Simulation summary

NiSi (space group Pnma), randomly placed Ti atoms on Ni sites, 6.2 per 100 lattice sites, or 12% of the Ni sites / PBEsol (remark: a cell changed shape, which a film might not allow) / typical distance from Ti to the nearest Ti 3.36 Å / typical distance from Ti to the nearest Ni 2.62 Å / typical distance from Ti to the nearest Si 2.45 Å / typical distance from Ni to the nearest Ni 2.64 Å / typical distance from Ni to the nearest Si 2.28 Å / typical distance from Si to the nearest Si 2.58 Å
amorphous In-Zn-O with In:Zn = 2:1, In atom (bonded to 5 O; to 6 O without the defect; 3.78 Å from the defect) at an O vacancy (charge +2; the missing O was bonded to 3 In; nearest metals In at 2.0 Å, In at 2.0 Å, In at 2.2 Å, In at 3.4 Å and In at 3.4 Å) / LAK on r2SCAN geometries (remark: such values missed their lab check, which had only other elements; a learned potential made the glass) / quadrupole coupling C_Q of ¹¹⁵In 276 MHz